Simulation summary

formula  symmetry  functional  result
Ni2CuSb  Fm-3m  DFT-LDA  mean density of states in a window of roughly ±0.2 eV centred on E$_{F}$ 0.502 states/eV per atom; mean Fermi velocity ⟨v$_{F}$⟩ 6.257 10⁵ m/s
Ti$_{5}$GeSi$_{2}$  Fmmm  r2SCAN meta-GGA  a-axis length 9.293 angstrom; unit-cell parameter b 9.294 angstrom; lattice parameter c 11.48 angstrom